WSi₂ (tungsten disilicide) in I4/mmm, tetragonal, diffusion of interstitial titanium by RPBE on r2SCAN geometries (remark: not checked against measurements) → migration barrier (within the (001) plane) 1.05 eV, upper bound on the migration barrier (in all three dimensions) 2.97 eV
NiSi (nickel monosilicide) in Pnma, orthorhombic, molybdenum diffusion via vacancies, at a Ni lattice site with a paired Ni vacancy, cell axes ordered b < a < c by optB86b-vdW on r2SCAN geometries (remark: not checked against measurements; activation energies built on it missed their lab check) → migration barrier (along [010]) 1.93 eV, upper bound on the migration barrier (in all three dimensions) 2.49 eV, top of the highest hop in which the guest moves (above the lowest guest-vacancy pair) 1.92 eV